* reaction CH₂BrI(g) + e⁻ → CH₂I(g) + Br⁻(g): B2GP-PLYP-D3(BJ)//ωB97X-D3(BJ) (remark: not checked against measurements) 0 K thermochemical threshold energy -0.54 eV
* the gas-phase dissociative ionization e⁻ + Mo(NtBu)Cl → MoCl + NtBu⁺ (rearranged) + 2 e⁻: B2GP-PLYP-D3(BJ)//ωB97X-D3(BJ) (remark: not checked against measurements) 0 K thermochemical threshold energy 10.95 eV
* the gas-phase dissociative ionization e⁻ + CFCl2Br → CFCl2⁺ + Br + 2 e⁻: r2SCAN-D4//ωB97X-D3(BJ) 0 K thermochemical threshold energy 10.61 eV
* gas-phase ion-pair formation e⁻ + HfMeCl2 → HfCl2⁺ + CH3⁻ + e⁻: B2GP-PLYP-D3(BJ)//ωB97X-D3(BJ) (remark: not checked against measurements) 0 K thermochemical threshold energy 10.63 eV
* the gas-phase ion-pair formation e⁻ + SnH3(SMe) → SnH3⁺ + SMe⁻ + e⁻: PBE0-D3(BJ)//ωB97X-D3(BJ) (remark: not checked against measurements) 0 K thermochemical threshold energy 8.78 eV
* reaction GeF₃Br(g) + e⁻ → GeF₂Br(g) + F⁻(g): B2GP-PLYP-D3(BJ)//ωB97X-D3(BJ) (remark: not checked against measurements) 0 K thermochemical threshold energy 1.82 eV
* electron-impact dissociative attachment of CF₃CH=CHF gas producing CHFCHCF₂ + F⁻, parent molecule: (E)-1,3,3,3-tetrafluoropropene: PBE0-D3(BJ)//ωB97X-D3(BJ) (remark: not checked against measurements) 0 K thermochemical threshold energy 1.51 eV
* gas-phase reaction e + SiHFI₂ → SiFI₂ + H⁺ + 2e: r2SCAN-D4//ωB97X-D3(BJ) (remark: not checked against measurements) 0 K thermochemical threshold energy 17.12 eV
* reaction COBr(g) + e⁻ → CO(g) + Br⁻(g): B2GP-PLYP-D3(BJ)//ωB97X-D3(BJ) (remark: not checked against measurements) 0 K thermochemical threshold energy -3.32 eV
* gas-phase DEA channel MoCl(OH) + e⁻ → MoCl + OH⁻: r2SCAN-D4//ωB97X-D3(BJ) (remark: not checked against measurements) 0 K thermochemical threshold energy 2.39 eV
* gas-phase ion-pair formation e⁻ + OiPr → MeCHO⁺ + CH3⁻ + e⁻, parent molecule: isopropoxyl radical: ωB97M-V//ωB97X-D3(BJ) (remark: not checked against measurements) 0 K thermochemical threshold energy 10.31 eV
* AlH₃⁻ formation through loss of neutral C₂H₄ in DEA to gaseous AlH₃(C₂H₄): ωB97M-V//ωB97X-D3(BJ) (remark: not checked against measurements) 0 K thermochemical threshold energy 0.18 eV
* gas-phase dissociative ionization e⁻ + SiEt2 → SiEt⁺ + C2H5 + 2 e⁻: B2GP-PLYP-D3(BJ)//ωB97X-D3(BJ) (remark: not checked against measurements) 0 K thermochemical threshold energy 9.66 eV
* electron-attachment-induced fragmentation of vapor-phase AlH₂(CF₃) into AlH(CF₃)⁻ and neutral H: CCSD(T)//ωB97X-D3(BJ) (remark: not checked against measurements) 0 K thermochemical threshold energy 1.67 eV
* the gas-phase dissociative ionization e⁻ + AlH2(NEtMe2) → AlH2 + NEtMe2⁺ + 2 e⁻: ωB97M-V//ωB97X-D3(BJ) (remark: not checked against measurements) 0 K thermochemical threshold energy 8.72 eV
* electron-attachment-induced fragmentation of vapor-phase C₆F₁₄ into CF₃CF₂CF₂CF₂CF₂CF₂⁻ and neutral F, parent molecule: perfluorohexane: B2GP-PLYP-D3(BJ)//ωB97X-D3(BJ) (remark: not checked against measurements) 0 K thermochemical threshold energy 3.13 eV
* gas-phase dissociative ionization e⁻ + AlH2(iBu) → AlH2⁺ + iBu + 2 e⁻: CCSD(T)//ωB97X-D3(BJ) (remark: not checked against measurements) 0 K thermochemical threshold energy 10.43 eV
* the gas-phase dissociative ionization e⁻ + HfCl2 → HfCl⁺ + Cl + 2 e⁻: B2GP-PLYP-D3(BJ)//ωB97X-D3(BJ) (remark: not checked against measurements; spin-contaminated) 0 K thermochemical threshold energy 12.21 eV
* TiCl⁻ formation through loss of neutral NH₃ in DEA to gaseous TiCl(NH₃): CCSD(T)//ωB97X-D3(BJ) (remark: not checked against measurements; a ground state's spin is unsure) 0 K thermochemical threshold energy -0.21 eV
* reaction GaCl(OH)₂(g) + e⁻ → Ga(OH)₂⁺(g) + Cl(g) + 2e⁻: B2GP-PLYP-D3(BJ)//ωB97X-D3(BJ) (remark: not checked against measurements) 0 K thermochemical threshold energy 11.99 eV
* gas-phase dissociative ionization e⁻ + HfCpF2 → HfF2 + Cp⁺ + 2 e⁻: B2GP-PLYP-D3(BJ)//ωB97X-D3(BJ) (remark: not checked against measurements; the spin-orbit correction may lower a closed shell slightly too much) 0 K thermochemical threshold energy 12.62 eV
* gas-phase dissociative ionization e⁻ + CF3OH → CF3O⁺ (much stretched) + H + 2 e⁻, parent molecule: trifluoromethanol: r2SCAN-D4//ωB97X-D3(BJ) (remark: DFT may falsely share the charge between the ion's pieces) 0 K thermochemical threshold energy 17.54 eV
* reaction W(O)H₂(g) + e⁻ → WH₂(g) + O⁻(g): B2GP-PLYP-D3(BJ)//ωB97X-D3(BJ) (remark: not checked against measurements) 0 K thermochemical threshold energy 6.45 eV
* electron-attachment-induced fragmentation of vapor-phase ZrFCl₃ into ZrCl₃⁻ and neutral F: CCSD(T)//ωB97X-D3(BJ) (remark: not checked against measurements; a ground state's spin is unsure) 0 K thermochemical threshold energy 5.07 eV